Simulation summary

| Formula | Space group | System | Functional | Remark | Result | observed |
|---|---|---|---|---|---|---|
| Ag2SnTiS4 | #31 | Li-for-Sn substitution, 1 in 4 | HSE06 | doubtful | computed largest gap near EF 1.235 eV; net spin magnetisation per cell 0.000 μB; highest spin moment of any atom 0.000 μB | - |
| AgBO2 | #122 | P-for-O substitution, 1 in 16 | r²SCAN | - | computed largest gap near EF 1.040 eV; computed occupied-unoccupied gap 0.019 eV | - |
| Hf2ZrTiO8 | #111 | Nb-for-Ti substitution, 1 in 4 | SCAN+rVV10 | - | computed largest gap near EF 3.226 eV; computed occupied-unoccupied gap 0.623 eV | - |
| hexagonal BaTiO3 | - | Zr-for-Ti substitution (site 1 of 2), 1 in 6 | HSE06 | - | computed largest gap near EF 3.442 eV; computed occupied-unoccupied gap 3.442 eV | undoped BaTiO3 (tetragonal perovskite): band gap = 3.2 eV (approximate value) |